Computed values

Within r²SCAN+rVV10, AgMn$_{2}$InSe$_{4}$ (I$\bar{4}$) is found to have a site magnetic moment (max.) of 4.23 μB, a saturation magnetic polarisation J$_{s}$ of 0.00 T and an energy of the lowest non-ferromagnetic order relative to the ferromagnetic state of -78 meV per magnetic atom.
Y$_{2}$MnTe$_{7}$ (Cmmm) was studied in r²SCAN+rVV10 (remark: the magnetic order is undecided), where its site magnetic moment (max.) equals 4.29 μB, its saturation magnetic polarisation J$_{s}$ equals 0.18 T, its magnitude of the spin polarization at the Fermi level equals 48 % and its energy of the lowest non-ferromagnetic order relative to the ferromagnetic state equals 1 meV per magnetic atom.
Within r2SCAN, PaAuGe (Pnma) is found to have a site magnetic moment (max.) of 0.98 μB, a saturation magnetic polarisation J$_{s}$ of 0.00 T, a magnitude of the spin polarization at the Fermi level of 0.00 % and an energy of the lowest non-ferromagnetic order relative to the ferromagnetic state of -32.2 meV per magnetic atom.
Within r2SCAN, Sc$_{6}$PdTe$_{2}$ (Pnma) (remark: the magnetic order is undecided) is found to have a site magnetic moment (max.) of 0.07 μB, a saturation magnetic polarisation J$_{s}$ of 0.02 T, a magnitude of the spin polarization at the Fermi level of 2 % and an energy of the lowest non-ferromagnetic order relative to the ferromagnetic state of 0.0 meV per magnetic atom.
Within r2SCAN, Cr$_{2}$B$_{5}$ (P$\bar{3}$m1) (remark: the magnetic order is undecided) is found to have a site magnetic moment (max.) of 0.41 μB, a saturation magnetic polarisation J$_{s}$ of 0.00 T, a magnitude of the spin polarization at the Fermi level of 0.00 % and an energy of the lowest non-ferromagnetic order relative to the ferromagnetic state of -4 meV per magnetic atom.
Within r²SCAN+U, RhVO4 (Cc) is found to have a site magnetic moment (max.) of 0.79 μB and a saturation magnetic polarisation J$_{s}$ of 0.00 T.
Within r²SCAN+U, GaCrF6 (R-3) is found to have a site magnetic moment (max.) of 2.42 μB, a saturation magnetic polarisation J$_{s}$ of 0.38 T and an energy of the lowest non-ferromagnetic order relative to the ferromagnetic state of 1 meV per magnetic atom.
Within r²SCAN+U, BeTi$_{2}$O$_{3}$ (P$\bar{6}$2m) (remark: the magnetic order is undecided) is found to have a site magnetic moment (max.) of 1.10 μB and a saturation magnetic polarisation J$_{s}$ of 0.00 T.
Ti2Pd2In (P4/mbm) was studied in r2SCAN (remark: the magnetic order is undecided), where its site magnetic moment (max.) equals 0.16 μB, its saturation magnetic polarisation J$_{s}$ equals 0.06 T, its magnitude of the spin polarization at the Fermi level equals 29 % and its energy of the lowest non-ferromagnetic order relative to the ferromagnetic state equals 1 meV per magnetic atom.
ScMg$_{6}$Ti$_{2}$C (P$\bar{3}$m1) was studied in r2SCAN (remark: the magnetic order is undecided), where its site magnetic moment (max.) equals 0.29 μB, its saturation magnetic polarisation J$_{s}$ equals 0.00 T, its magnitude of the spin polarization at the Fermi level equals 0.00 % and its energy of the lowest non-ferromagnetic order relative to the ferromagnetic state equals -7 meV per magnetic atom.
NaCaLa$_{2}$Rh$_{4}$O$_{12}$ (Pm) was studied in r2SCAN, where its site magnetic moment (max.) equals 0.39 μB, its saturation magnetic polarisation J$_{s}$ equals 0.15 T, its magnitude of the spin polarization at the Fermi level equals 100 % and its energy of the lowest non-ferromagnetic order relative to the ferromagnetic state equals 13 meV per magnetic atom.
Within r2SCAN, MnFe$_{3}$ (Fm$\bar{3}$m) is found to have a site magnetic moment (max.) of 3.46 μB, a saturation magnetic polarisation J$_{s}$ of 2.72 T, a magnitude of the spin polarization at the Fermi level of 69 % and an energy of the lowest non-ferromagnetic order relative to the ferromagnetic state of 65 meV per magnetic atom.
Within r²SCAN+U, MgNiO$_{2}$ (P4/mmm) is found to have a site magnetic moment (max.) of 1.65 μB, a saturation magnetic polarisation J$_{s}$ of 0.00 T and an energy of the lowest non-ferromagnetic order relative to the ferromagnetic state of -129 meV per magnetic atom.
Within r2SCAN, Cr2AlB2 (Cmmm) is found to have a site magnetic moment (max.) of 0.75 μB, a saturation magnetic polarisation J$_{s}$ of 0.00 T, a magnitude of the spin polarization at the Fermi level of 0.00 % and an energy of the lowest non-ferromagnetic order relative to the ferromagnetic state of -5 meV per magnetic atom.
VP$_{2}$O$_{7}$ (P2$_{1}$/c) was studied in r2SCAN (remark: the magnetic order is undecided), where its site magnetic moment (max.) equals 0.79 μB, its saturation magnetic polarisation J$_{s}$ equals 0.08 T and its energy of the lowest non-ferromagnetic order relative to the ferromagnetic state equals -5 meV per magnetic atom.
MgCrP$_{2}$O$_{7}$ (C2) was studied in r²SCAN+U (remark: the magnetic order is undecided), where its site magnetic moment (max.) equals 3.21 μB, its saturation magnetic polarisation J$_{s}$ equals 0.00 T and its energy of the lowest non-ferromagnetic order relative to the ferromagnetic state equals 0.0 meV per magnetic atom.
Within r²SCAN+rVV10, Nb$_{3}$F$_{8}$ (P$\bar{3}$m1) is found to have a site magnetic moment (max.) of 0.15 μB.
Within r2SCAN, Ti$_{2}$Re (I4/mmm) is found to have a site magnetic moment (max.) of 0.49 μB, a saturation magnetic polarisation J$_{s}$ of 0.31 T, a magnitude of the spin polarization at the Fermi level of 30 % and an energy of the lowest non-ferromagnetic order relative to the ferromagnetic state of 6 meV per magnetic atom.
VCoB (P$\bar{6}$2m) was studied in PBEsol (remark: the magnetic order is undecided), where its site magnetic moment (max.) equals 0.44 μB, its saturation magnetic polarisation J$_{s}$ equals 0.30 T, its magnitude of the spin polarization at the Fermi level equals 5 % and its energy of the lowest non-ferromagnetic order relative to the ferromagnetic state equals 2 meV per magnetic atom.
Cs9AuO (Cmmm) was studied in r2SCAN, where its site magnetic moment (max.) equals 0.06 μB, its saturation magnetic polarisation J$_{s}$ equals 0.00 T and its magnitude of the spin polarization at the Fermi level equals 0.00 %.
Tb$_{2}$CoGeO$_{6}$ (R$\bar{3}$) was studied in r²SCAN+rVV10 (remark: 4f moments left out; the magnetic order is undecided), where its site magnetic moment (max.) equals 2.54 μB, its saturation magnetic polarisation J$_{s}$ equals 0.32 T and its energy of the lowest non-ferromagnetic order relative to the ferromagnetic state equals -8 meV per magnetic atom.
Within r²SCAN+rVV10, Rb$_{2}$TiF$_{5}$ (P4/mmm) (remark: the magnetic order is undecided) is found to have a site magnetic moment (max.) of 0.69 μB and a saturation magnetic polarisation J$_{s}$ of 0.08 T.
Within r2SCAN, CoTi$_{6}$N$_{4}$ (Cmcm) (remark: the magnetic order is undecided) is found to have a site magnetic moment (max.) of 0.71 μB, a saturation magnetic polarisation J$_{s}$ of 0.05 T, a magnitude of the spin polarization at the Fermi level of 5 % and an energy of the lowest non-ferromagnetic order relative to the ferromagnetic state of 0.0 meV per magnetic atom.
ZrV(BO$_{3}$)$_{2}$ (R$\bar{3}$) was studied in r2SCAN, where its site magnetic moment (max.) equals 2.28 μB, its saturation magnetic polarisation J$_{s}$ equals 0.00 T and its energy of the lowest non-ferromagnetic order relative to the ferromagnetic state equals -5 meV per magnetic atom.
Mg4VS5 (I4/m) was studied in r²SCAN+rVV10, where its site magnetic moment (max.) equals 2.44 μB, its saturation magnetic polarisation J$_{s}$ equals 0.00 T and its energy of the lowest non-ferromagnetic order relative to the ferromagnetic state equals -33 meV per magnetic atom.
Within r²SCAN+U, NiTiGe$_{2}$O$_{7}$ (P1) is found to have a site magnetic moment (max.) of 1.71 μB, a saturation magnetic polarisation J$_{s}$ of 0.00 T and an energy of the lowest non-ferromagnetic order relative to the ferromagnetic state of -1 meV per magnetic atom.
Within r2SCAN, Ni$_{7}$Pd (P4/mmm) is found to have a site magnetic moment (max.) of 0.85 μB, a saturation magnetic polarisation J$_{s}$ of 0.73 T, a magnitude of the spin polarization at the Fermi level of 77 % and an energy of the lowest non-ferromagnetic order relative to the ferromagnetic state of 82 meV per magnetic atom.
NiPtO$_{3}$ (R$\bar{3}$) was studied in r²SCAN+U, where its site magnetic moment (max.) equals 1.66 μB, its saturation magnetic polarisation J$_{s}$ equals 0.00 T and its energy of the lowest non-ferromagnetic order relative to the ferromagnetic state equals -4 meV per magnetic atom.
GdTiMoO$_{6}$ (P2$_{1}$/m) was studied in r²SCAN+U, where its site magnetic moment (max.) equals 6.87 μB, its saturation magnetic polarisation J$_{s}$ equals 0.00 T and its energy of the lowest non-ferromagnetic order relative to the ferromagnetic state equals -9 meV per magnetic atom.
Within r2SCAN, Mn$_{3}$CoB$_{4}$ (Cmc2$_{1}$) is found to have a site magnetic moment (max.) of 2.33 μB, a saturation magnetic polarisation J$_{s}$ of 1.29 T, a magnitude of the spin polarization at the Fermi level of 19 % and an energy of the lowest non-ferromagnetic order relative to the ferromagnetic state of 58 meV per magnetic atom.
Cs$_{4}$NiVO$_{6}$ (P$\bar{1}$) was studied in r²SCAN+U (remark: the magnetic order is undecided), where its site magnetic moment (max.) equals 0.85 μB, its saturation magnetic polarisation J$_{s}$ equals 0.04 T and its energy of the lowest non-ferromagnetic order relative to the ferromagnetic state equals 0.0 meV per magnetic atom.
Ti$_{6}$Ta$_{2}$O (I4/mmm) was studied in r2SCAN, where its site magnetic moment (max.) equals 0.31 μB, its saturation magnetic polarisation J$_{s}$ equals 0.16 T, its magnitude of the spin polarization at the Fermi level equals 21 % and its energy of the lowest non-ferromagnetic order relative to the ferromagnetic state equals 6 meV per magnetic atom.